NaSn2As2 (R-3m) (r2SCAN structure) was studied in DFT-r2SCAN (remark: without dispersion, so weakly bound layers or chains may lie too far apart), where its ballistic conductance per unit area across the (0001) plane equals 0.157 ×10¹⁵ S/m², its ballistic conductance per unit area across the (101̄0) plane equals 0.236 ×10¹⁵ S/m², its ballistic conductance per unit area across the (112̄0) plane equals 0.240 ×10¹⁵ S/m² and its ballistic conductance per unit area across the (101̄1) plane equals 0.233 ×10¹⁵ S/m². Within r²SCAN+SOC, Y2AlGe3 (Pnma) (r2SCAN structure, axes b < a < c) is found to have a ballistic conductance per unit area across the (111) plane of 0.266 ×10¹⁵ S/m². Within LAK, orthorhombic GaNiY (Pnma) (r2SCAN-optimized geometry with lattice parameters b < a < c) is found to have a ballistic conductance per unit area across the (111) plane of 0.505 ×10¹⁵ S/m². Within DFT-r2SCAN, orthorhombic GeNiPt₂ (Fmmm) (relaxed using the r2SCAN functional, a the shortest axis and c the longest) is found to have a ballistic conductance per unit area across the (111) plane of 0.163 ×10¹⁵ S/m². tetragonal Al₅Ni₂Zr (I4/mmm) was studied in DFT-HSE06 (remark: not checked against measurements), where its ballistic conductance per unit area across the (001) plane equals 0.317 ×10¹⁵ S/m², its ballistic conductance per unit area across the (100) plane equals 0.511 ×10¹⁵ S/m², its ballistic conductance per unit area across the (110) plane equals 0.518 ×10¹⁵ S/m², its ballistic conductance per unit area across the (101) plane equals 0.499 ×10¹⁵ S/m², its ballistic conductance per unit area across the (111) plane equals 0.512 ×10¹⁵ S/m² and its average Sharvin conductance per unit area over all plane orientations equals 0.452 ×10¹⁵ S/m². tetragonal B₂Co₂Y (I4/mmm) was studied in DFT-r2SCAN (remark: not checked against measurements), where its ballistic conductance per unit area across the (001) plane equals 0.665 ×10¹⁵ S/m², its ballistic conductance per unit area across the (100) plane equals 0.428 ×10¹⁵ S/m², its ballistic conductance per unit area across the (110) plane equals 0.477 ×10¹⁵ S/m², its ballistic conductance per unit area across the (101) plane equals 0.478 ×10¹⁵ S/m², its ballistic conductance per unit area across the (111) plane equals 0.484 ×10¹⁵ S/m² and its average Sharvin conductance per unit area over all plane orientations equals 0.523 ×10¹⁵ S/m². cubic AsCu₃S₄ (P4̄3m) (crystal structure from r2SCAN) was studied in DFT-r2SCAN, where its ballistic conductance per unit area across the (001) plane equals 0.180 ×10¹⁵ S/m², its ballistic conductance per unit area across the (110) plane equals 0.184 ×10¹⁵ S/m² and its ballistic conductance per unit area across the (111) plane equals 0.180 ×10¹⁵ S/m². hexagonal Nb₃Se₄ (P6₃/m) (crystal structure from r2SCAN) was studied in DFT-HSE06, where its ballistic conductance per unit area across the (0001) plane equals 0.270 ×10¹⁵ S/m², its ballistic conductance per unit area across the (101̄0) plane equals 0.0390 ×10¹⁵ S/m², its ballistic conductance per unit area across the (112̄0) plane equals 0.0390 ×10¹⁵ S/m² and its ballistic conductance per unit area across the (101̄1) plane equals 0.252 ×10¹⁵ S/m². Within LAK, Li4RhH5 (I4/mmm) (r2SCAN structure) is found to have a ballistic conductance per unit area across the (001) plane of 0.418 ×10¹⁵ S/m², a ballistic conductance per unit area across the (100) plane of 0.387 ×10¹⁵ S/m², a ballistic conductance per unit area across the (110) plane of 0.361 ×10¹⁵ S/m², a ballistic conductance per unit area across the (101) plane of 0.434 ×10¹⁵ S/m² and a ballistic conductance per unit area across the (111) plane of 0.437 ×10¹⁵ S/m². Within DFT-HSE06, tetragonal CoIn₅Y (P4/mmm) (crystal structure from r2SCAN) is found to have a ballistic conductance per unit area across the (001) plane of 0.309 ×10¹⁵ S/m², a ballistic conductance per unit area across the (100) plane of 0.415 ×10¹⁵ S/m², a ballistic conductance per unit area across the (110) plane of 0.449 ×10¹⁵ S/m², a ballistic conductance per unit area across the (101) plane of 0.404 ×10¹⁵ S/m² and a ballistic conductance per unit area across the (111) plane of 0.428 ×10¹⁵ S/m². Within r²SCAN+SOC, koutekite (As₂Cu₅) (r2SCAN-optimized geometry with lattice parameters c < a < b) is found to have a ballistic conductance per unit area across the (111) plane of 0.535 ×10¹⁵ S/m². Within DFT-PBEsol, orthorhombic PdSnY (Pnma) (r2SCAN-optimized geometry with lattice parameters b < a < c) is found to have a ballistic conductance per unit area across the (001) plane of 0.319 ×10¹⁵ S/m², a ballistic conductance per unit area across the (100) plane of 0.395 ×10¹⁵ S/m², a ballistic conductance per unit area across the (010) plane of 0.472 ×10¹⁵ S/m², a ballistic conductance per unit area across the (110) plane of 0.448 ×10¹⁵ S/m², a ballistic conductance per unit area across the (101) plane of 0.374 ×10¹⁵ S/m² and a ballistic conductance per unit area across the (011) plane of 0.444 ×10¹⁵ S/m². cubic In₂LiRu (Fm3̄m) (crystal structure from r2SCAN) was studied in DFT-PBEsol, where its ballistic conductance per unit area across the (001) plane equals 0.765 ×10¹⁵ S/m², its ballistic conductance per unit area across the (110) plane equals 0.751 ×10¹⁵ S/m² and its ballistic conductance per unit area across the (111) plane equals 0.740 ×10¹⁵ S/m². Within DFT-HSE06, covellite CuS (P63/mmc) (r2SCAN structure) is found to have a ballistic conductance per unit area across the (0001) plane of 0.145 ×10¹⁵ S/m², a ballistic conductance per unit area across the (101̄0) plane of 0.417 ×10¹⁵ S/m², a ballistic conductance per unit area across the (112̄0) plane of 0.423 ×10¹⁵ S/m² and a ballistic conductance per unit area across the (101̄1) plane of 0.410 ×10¹⁵ S/m². Within DFT-PBEsol, rhombohedral Rh₃Te₈ (R3̄) (crystal structure from r2SCAN) (remark: without dispersion, so weakly bound layers or chains may lie too far apart) is found to have a ballistic conductance per unit area across the (0001) plane of 0.106 ×10¹⁵ S/m², a ballistic conductance per unit area across the (101̄0) plane of 0.232 ×10¹⁵ S/m², a ballistic conductance per unit area across the (112̄0) plane of 0.231 ×10¹⁵ S/m² and a ballistic conductance per unit area across the (101̄1) plane of 0.201 ×10¹⁵ S/m². Within DFT-r2SCAN, orthorhombic PSc₃ (Pnma) (r2SCAN-optimized geometry with lattice parameters c < a < b) is found to have a ballistic conductance per unit area across the (001) plane of 0.102 ×10¹⁵ S/m², a ballistic conductance per unit area across the (100) plane of 0.111 ×10¹⁵ S/m², a ballistic conductance per unit area across the (010) plane of 0.153 ×10¹⁵ S/m², a ballistic conductance per unit area across the (110) plane of 0.130 ×10¹⁵ S/m², a ballistic conductance per unit area across the (101) plane of 0.109 ×10¹⁵ S/m² and a ballistic conductance per unit area across the (011) plane of 0.125 ×10¹⁵ S/m². Within DFT-HSE06, orthorhombic NiTaTe₂ (Pmna) (DFT structure at the r2SCAN level, a axis longest and c shortest) (remark: without dispersion, so weakly bound layers or chains may lie too far apart) is found to have a ballistic conductance per unit area across the (001) plane of 0.302 ×10¹⁵ S/m², a ballistic conductance per unit area across the (100) plane of 0.0942 ×10¹⁵ S/m², a ballistic conductance per unit area across the (010) plane of 0.0675 ×10¹⁵ S/m², a ballistic conductance per unit area across the (110) plane of 0.0895 ×10¹⁵ S/m², a ballistic conductance per unit area across the (101) plane of 0.253 ×10¹⁵ S/m² and a ballistic conductance per unit area across the (011) plane of 0.249 ×10¹⁵ S/m². Nb2AlC MAX phase (P63/mmc) was studied in DFT-PBEsol (remark: not checked against measurements), where its ballistic conductance per unit area across the (0001) plane equals 0.286 ×10¹⁵ S/m², its ballistic conductance per unit area across the (101̄0) plane equals 0.665 ×10¹⁵ S/m², its ballistic conductance per unit area across the (112̄0) plane equals 0.668 ×10¹⁵ S/m², its ballistic conductance per unit area across the (101̄1) plane equals 0.657 ×10¹⁵ S/m² and its average Sharvin conductance per unit area over all plane orientations equals 0.567 ×10¹⁵ S/m². Within DFT-PBEsol, tetragonal CuP₂Y (P4/nmm) (crystal structure from r2SCAN) is found to have a ballistic conductance per unit area across the (001) plane of 0.103 ×10¹⁵ S/m², a ballistic conductance per unit area across the (100) plane of 0.530 ×10¹⁵ S/m², a ballistic conductance per unit area across the (110) plane of 0.459 ×10¹⁵ S/m², a ballistic conductance per unit area across the (101) plane of 0.496 ×10¹⁵ S/m² and a ballistic conductance per unit area across the (111) plane of 0.444 ×10¹⁵ S/m². Within DFT-PBEsol, C15 Al₂Y (crystal structure from r2SCAN) is found to have a ballistic conductance per unit area across the (001) plane of 0.433 ×10¹⁵ S/m², a ballistic conductance per unit area across the (110) plane of 0.442 ×10¹⁵ S/m² and a ballistic conductance per unit area across the (111) plane of 0.435 ×10¹⁵ S/m². hexagonal La₇Rh₃ (P6₃mc) (crystal structure from r2SCAN) was studied in LAK, where its ballistic conductance per unit area across the (0001) plane equals 0.291 ×10¹⁵ S/m², its ballistic conductance per unit area across the (101̄0) plane equals 0.240 ×10¹⁵ S/m², its ballistic conductance per unit area across the (112̄0) plane equals 0.241 ×10¹⁵ S/m² and its ballistic conductance per unit area across the (101̄1) plane equals 0.281 ×10¹⁵ S/m². Within DFT-HSE06, orthorhombic Ca₂MgPd₂ (Immm) (remark: not checked against measurements) is found to have a ballistic conductance per unit area across the (111) plane of 0.552 ×10¹⁵ S/m² and an average Sharvin conductance per unit area over all plane orientations of 0.525 ×10¹⁵ S/m². orthorhombic Nb₄Si₅V₂ (Ibam) (r2SCAN-optimized geometry with lattice parameters c < a < b) was studied in r²SCAN+SOC, where its ballistic conductance per unit area across the (001) plane equals 0.404 ×10¹⁵ S/m², its ballistic conductance per unit area across the (100) plane equals 0.364 ×10¹⁵ S/m², its ballistic conductance per unit area across the (010) plane equals 0.266 ×10¹⁵ S/m², its ballistic conductance per unit area across the (110) plane equals 0.353 ×10¹⁵ S/m², its ballistic conductance per unit area across the (101) plane equals 0.410 ×10¹⁵ S/m² and its ballistic conductance per unit area across the (011) plane equals 0.401 ×10¹⁵ S/m². Within DFT-PBEsol, hexagonal Ge₂Ir₃La (P6/mmm) (crystal structure from r2SCAN) is found to have a ballistic conductance per unit area across the (0001) plane of 0.751 ×10¹⁵ S/m², a ballistic conductance per unit area across the (101̄0) plane of 0.245 ×10¹⁵ S/m², a ballistic conductance per unit area across the (112̄0) plane of 0.246 ×10¹⁵ S/m² and a ballistic conductance per unit area across the (101̄1) plane of 0.626 ×10¹⁵ S/m². TiP (P63/mmc) (r2SCAN structure) was studied in DFT-PBEsol, where its ballistic conductance per unit area across the (0001) plane equals 0.270 ×10¹⁵ S/m², its ballistic conductance per unit area across the (101̄0) plane equals 0.346 ×10¹⁵ S/m², its ballistic conductance per unit area across the (112̄0) plane equals 0.355 ×10¹⁵ S/m² and its ballistic conductance per unit area across the (101̄1) plane equals 0.344 ×10¹⁵ S/m². hexagonal AlLuPd (P6̄2m) (crystal structure from r2SCAN) was studied in DFT-HSE06, where its ballistic conductance per unit area across the (0001) plane equals 0.740 ×10¹⁵ S/m², its ballistic conductance per unit area across the (101̄0) plane equals 0.438 ×10¹⁵ S/m², its ballistic conductance per unit area across the (112̄0) plane equals 0.444 ×10¹⁵ S/m² and its ballistic conductance per unit area across the (101̄1) plane equals 0.739 ×10¹⁵ S/m². Zr2Ni2Sn (P4/mbm) (r2SCAN structure) was studied in DFT-HSE06, where its ballistic conductance per unit area across the (001) plane equals 0.694 ×10¹⁵ S/m², its ballistic conductance per unit area across the (100) plane equals 0.230 ×10¹⁵ S/m², its ballistic conductance per unit area across the (110) plane equals 0.224 ×10¹⁵ S/m², its ballistic conductance per unit area across the (101) plane equals 0.633 ×10¹⁵ S/m² and its ballistic conductance per unit area across the (111) plane equals 0.587 ×10¹⁵ S/m². orthorhombic Ca₂Cu (Pnma) (r2SCAN-optimized geometry with lattice parameters b < a < c) was studied in DFT-PBEsol (remark: without dispersion, so weakly bound layers or chains may lie too far apart), where its ballistic conductance per unit area across the (001) plane equals 0.346 ×10¹⁵ S/m², its ballistic conductance per unit area across the (100) plane equals 0.327 ×10¹⁵ S/m², its ballistic conductance per unit area across the (010) plane equals 0.349 ×10¹⁵ S/m², its ballistic conductance per unit area across the (110) plane equals 0.356 ×10¹⁵ S/m², its ballistic conductance per unit area across the (101) plane equals 0.320 ×10¹⁵ S/m² and its ballistic conductance per unit area across the (011) plane equals 0.367 ×10¹⁵ S/m². Within r²SCAN+SOC, orthorhombic PPtSc (Pnma) (r2SCAN-optimized geometry with lattice parameters b < a < c) (remark: its Fermi surface is small, so slight doping could change this greatly) is found to have a ballistic conductance per unit area across the (001) plane of 0.0396 ×10¹⁵ S/m², a ballistic conductance per unit area across the (100) plane of 0.0397 ×10¹⁵ S/m², a ballistic conductance per unit area across the (010) plane of 0.0463 ×10¹⁵ S/m², a ballistic conductance per unit area across the (110) plane of 0.0451 ×10¹⁵ S/m², a ballistic conductance per unit area across the (101) plane of 0.0379 ×10¹⁵ S/m² and a ballistic conductance per unit area across the (011) plane of 0.0451 ×10¹⁵ S/m². B2 OsZr (crystal structure from r2SCAN) was studied in r²SCAN+SOC, where its ballistic conductance per unit area across the (001) plane equals 0.354 ×10¹⁵ S/m², its ballistic conductance per unit area across the (110) plane equals 0.351 ×10¹⁵ S/m² and its ballistic conductance per unit area across the (111) plane equals 0.353 ×10¹⁵ S/m². hexagonal HfRuSi (P6̄2m) (crystal structure from r2SCAN) was studied in r²SCAN+SOC, where its ballistic conductance per unit area across the (0001) plane equals 0.812 ×10¹⁵ S/m², its ballistic conductance per unit area across the (101̄0) plane equals 0.212 ×10¹⁵ S/m², its ballistic conductance per unit area across the (112̄0) plane equals 0.210 ×10¹⁵ S/m² and its ballistic conductance per unit area across the (101̄1) plane equals 0.708 ×10¹⁵ S/m². hexagonal caesium (Cs) (P6₃/mmc) (crystal structure from r2SCAN) was studied in DFT-r2SCAN, where its ballistic conductance per unit area across the (0001) plane equals 0.236 ×10¹⁵ S/m², its ballistic conductance per unit area across the (101̄0) plane equals 0.233 ×10¹⁵ S/m², its ballistic conductance per unit area across the (112̄0) plane equals 0.239 ×10¹⁵ S/m² and its ballistic conductance per unit area across the (101̄1) plane equals 0.233 ×10¹⁵ S/m².